Simulation summary

HSE06 run on Sr2Ag2SeSF2 in P4mm finished: computed band gap = 2.15 eV
HSE06 run on C24H22CoN8O4S2 in No. 2 finished: computed band gap = 3.03 eV
GW (G0W0@r²SCAN) run on HgCdS2 in No. 156 finished: computed band gap = 1.22 eV
HSE06 run on YAuOTe in P4/nmm finished: computed band gap = 1.40 eV
HSE06 run on Rb3BaMg2H9 in No. 164 finished: computed band gap = 3.39 eV
HSE06 run on CoTi2O5 in C2/c finished: computed band gap = 3.11 eV
HSE06 run on NaPuO(PO4) in No. 15 finished: computed band gap = 2.79 eV
HSE06 run on cryolite-type sodium hexafluoroscandate finished: computed band gap = 9.33 eV